DFT results

At the r²SCAN+SOC level, Ta3TiVN5 (P3m1) shows a near-Fermi-level density of states (DOS, window half-width ≈ 0.2 eV) of 0.285 states/eV per atom.
At the LDA level, AlZr4InC2 (#187) shows a near-Fermi-level density of states (DOS, window half-width ≈ 0.2 eV) of 0.321 states/eV per atom.
At the GGA-PBEsol level, AgSn2 (#58) shows a near-Fermi-level density of states (DOS, window half-width ≈ 0.2 eV) of 0.394 states/eV per atom.
At the optB88-vdW level, cuprostibite (dicopper antimonide) shows a near-Fermi-level density of states (DOS, window half-width ≈ 0.2 eV) of 0.317 states/eV per atom.
According to optB88-vdW, BaAl2Sn3 (#191) (on the lattice of BaGa2Sn3) (remark: doubtful) has a near-Fermi-level density of states (DOS, window half-width ≈ 0.2 eV) of 0.498 states/eV per atom.
According to HSE, HgInAt4 (#82) has a near-Fermi-level density of states (DOS, window half-width ≈ 0.2 eV) of 0.454 states/eV per atom.
According to LDA, NbTiN2 (#26) (on the lattice of NbMoN2) has a near-Fermi-level density of states (DOS, window half-width ≈ 0.2 eV) of 0.626 states/eV per atom.
According to LAK, dimanganese nitride (#194) (at 2 GPa) has a near-Fermi-level density of states (DOS, window half-width ≈ 0.2 eV) of 0.875 states/eV per atom.
At the MS2 level, B2 PtAl (#221) shows a near-Fermi-level density of states (DOS, window half-width ≈ 0.2 eV) of 0.333 states/eV per atom and an avg. Fermi velocity v_F of 9.435 10⁵ m/s.
At the GGA-PBEsol level, ScHfZr3 (#8) (+0.8% biaxial strain in the (001) plane) shows a near-Fermi-level density of states (DOS, window half-width ≈ 0.2 eV) of 1.439 states/eV per atom, a strain energy of 1.290 meV per atom and a mean in-plane normal stress in the tension-positive convention of 1.063 GPa.
At the AM05 level, TiPd (P4/nmm) shows a near-Fermi-level density of states (DOS, window half-width ≈ 0.2 eV) of 1.035 states/eV per atom.
According to WC, MnCuZn6 (#123) has a near-Fermi-level density of states (DOS, window half-width ≈ 0.2 eV) of 0.320 states/eV per atom, a DOS spin polarization near E_F of -26.21 % and a maximum atom-resolved spin moment of 3.135 Bohr magnetons.